Computed values

crystal & space group & system & theory & density of states within about 0.4 eV of the Fermi level [states/eV per atom] & spin polarisation near the Fermi level [%] & net spin moment of the cell [μB] & largest spin moment on one atom [μB] \\
\hline
MnLaNP & P4/nmm & neutral La-site vacancy, 32-site supercell & HSE & 0.144 & -17.94 & 14.63 & 2.268 \\